{"formula": "triclinic Na2Te4O9", "sg": "P-1", "xc": "r2SCAN", "ρ [g/cm^3]": 4.99, "energy relative to the most stable decomposition products [meV/atom]": -12, "crystal binding energy relative to isolated atoms [eV/atom]": 3.76}
{"formula": "orthorhombic AgAlCl4", "sg": "Pmn21", "xc": "r2SCAN", "ρ [g/cm^3]": 2.96, "energy relative to the most stable decomposition products [meV/atom]": 7, "crystal binding energy relative to isolated atoms [eV/atom]": 3.36}
{"formula": "cubic La7Lu", "sg": "Fm-3m", "xc": "r2SCAN", "ρ [g/cm^3]": 6.64, "crystal binding energy relative to isolated atoms [eV/atom]": 3.96, "density of states at the Fermi level [per eV per atom]": 1.48}
{"formula": "Li2B2O5", "sg": "P21212", "xc": "r²SCAN+rVV10", "ρ [g/cm^3]": 2.56, "energy relative to the most stable decomposition products [meV/atom]": 238, "crystal binding energy relative to isolated atoms [eV/atom]": 5.43}
{"formula": "ThPtSi", "sg": "I41md", "xc": "rev-vdW-DF2", "ρ [g/cm^3]": 11.87, "energy relative to the most stable decomposition products [meV/atom]": -45, "density of states at the Fermi level [per eV per atom]": 0.77}
{"formula": "CaPbTi2O6", "sg": "Cmc21", "xc": "r2SCAN", "ρ [g/cm^3]": 6.12, "energy relative to the most stable decomposition products [meV/atom]": 31, "crystal binding energy relative to isolated atoms [eV/atom]": 6.10}
{"formula": "tetragonal TmAu2", "sg": "I4/mmm", "xc": "r2SCAN", "ρ [g/cm^3]": 15.56, "density of states at the Fermi level [per eV per atom]": 0.31}
{"formula": "orthorhombic Sc3BeC4", "sg": "Immm", "xc": "PBEsol", "ρ [g/cm^3]": 3.72, "density of states at the Fermi level [per eV per atom]": 0.30}